Simulation summary

* Fe2Ge, (110) film, t ≈ 11 Å, outermost Fe atoms replaced with Mn: PBEsol work function φ 4.68 eV
* Pd4Cu (space group No. 139), (110) face, 3.9 Å thick film: HSE06 (remark: doubtful: it includes the strain energy of another functional's geometry) surface formation energy 1.50 J/m2
* wurtzite MgTe (space group No. 186), Br substitutional on Te (BrTe), 1-in-18 replacement: r2SCAN (remark: doubtful: the moment doesn't fit the electron count, so bands are partly filled on this k-mesh) computed widest DOS gap near the Fermi level E_F 2.723 eV, computed E_gap (HOMO-LUMO) 0.000 eV [expt.: undoped MgTe (β, wurtzite, P63mc): band gap 3.49 eV (direct)]
* NiV2O6 (space group No. 38), (010) face, 8.0 Å thick film: r2SCAN surface formation energy 0.56 J/m2
* HfMnIrRh (space group No. 216), (110) face, 8.9 Å thick film: r2SCAN D(E) averaged from about 0.2 eV below to about 0.2 eV above E_F 0.463 states/eV per atom, spin polarization near the Fermi level -18.70 %, maximum local spin moment 4.007 Bohr magnetons
* K2TlCl3 (space group No. 71): HISS computed minimum direct energy gap 5.277 eV
* Au4Ag7Sb (space group No. 12), (100) face, 13.0 Å thick film: r2SCAN D(E) averaged from about 0.2 eV below to about 0.2 eV above E_F 0.261 states/eV per atom
* Ga5As4Sb (space group I-4), (100) surface, 18.2 Å film: sX-LDA computed minimum direct energy gap 1.352 eV
* In2TiO5 (space group No. 63), neutral O interstitial (O(i)), 48-site supercell, all Δμ = 0 relative to the elemental phases: PBEsol E_f 0.81 eV
* Al8C2S5O3 (space group No. 1): MACE-MPA-0 (machine-learned potential) θ_D^el 519.1 K
* Zr5CN4 (space group Immm), (010) surface, 4.6 Å film: PBEsol work function φ 2.43 eV
* K2NaPb2Cl8 (space group No. 2): r2SCAN mean atomic volume 36.2 Å3/atom
* MgY2N (space group No. 194), neutral Mg vacancy (VMg), 32-site supercell, all Δμ = 0 relative to the elemental phases: PET-OMat-S (machine-learned potential) E_f 1.12 eV
* LaMn2BSi2 (space group No. 123), Al substitutional on Si (AlSi), 1-in-8 replacement: MACE-MPA-0 (machine-learned potential) substitution energy 0.44 eV
* Ba4AsBr5 (space group Immm), (100) surface, 7.3 Å film: vdW-DF3-opt1 work function φ 3.17 eV
* SnGe7Si4 (space group No. 6): PET-OMAD-S (machine-learned potential) E_form 0.04 eV atom⁻¹